## gaseous Ru(NMe2)3, name: tris(dimethylamido)ruthenium
ωB97M-V//ωB97X-D3(BJ) results
remark: not checked against measurements
adiabatic ionization energy (AIE): 6.46 eV
EA_vert: 0.45 eV
adiabatic electron affinity: 0.62 eV
vertical detachment energy of the anion: 0.58 eV